monoclinic lithium zinc germanate (Li$_{2}$ZnGeO$_{4}$) (space group No. 7) by HSE06 -> computed band gap 5.0 eV
tetragonal lithium metathioborate (LiBS$_{2}$) (space group No. 122) by r2SCAN+rVV10 -> mean electron mass 0.42 electron masses
monoclinic cobalt pyroarsenate (Co$_{2}$As$_{2}$O$_{7}$) (space group No. 14) by r2SCAN+U -> density 4.67 g/cm³, energy above competing phases 15 meV/atom
rhombohedral LaHBr (space group No. 166) by r2SCAN+D4 -> volume 24 Å³ per atom
orthorhombic Y$_{7}$Pt$_{2}$Se$_{2}$ (space group No. 44), neutral yttrium vacancy defect, Y-rich limit by r²SCAN -> defect formation energy 1.6 eV
monoclinic thulium tantalate (TmTaO$_{4}$) (space group No. 13) by r²SCAN -> shear modulus 78 GPa, Young's modulus 200 GPa
tetragonal InGe$_{2}$Sb (001) (space group No. 122) by r2SCAN+rVV10 -> surface energy 0.7 J/m²
tetragonal BaCu$_{2}$S$_{2}$ (space group No. 139), face: (1 0 3), atoms: as cut by a search for surface states (r2SCAN+rVV10) -> computed part of the gap that surface states fill 0.25 eV, computed reach of filled surface states into the gap 0.25 eV, computed reach of empty surface states into the gap 0.00 eV
cubic Ti$_{6}$AuSb (space group No. 200) by r²SCAN (remark: the magnetic order is undecided) -> largest atomic moment 0.21 μB, magnetisation 0.00 T, size of the spin polarisation at Fermi level 0.00 %, lead of parallel spins over the best other order -1 meV per magnetic atom
orthorhombic CsDyZnO$_{3}$ (space group No. 63) by r²SCAN -> electronic permittivity behind the polarons 3.45
tetragonal V$_{5}$Ge (space group No. 131) by r²SCAN -> shear modulus 88 GPa, Young's modulus 230 GPa
tetragonal ThAsTe (space group No. 129) by r²SCAN -> density 8.68 g/cm³, energy above competing phases 11 meV/atom, cohesive energy 5.05 eV/atom, states at Fermi level 0.22 per eV per atom